Computed values

[PBEsol] η-AuSn4(010) surface [Ccce, orthorhombic], t_film = 17.6 Å: workfunction = 4.08 eV
[PBEsol] CsGaBiH(11-20) surface [P3m1, trigonal], t_film = 6.8 Å: VBM depth below vacuum = 3.66 eV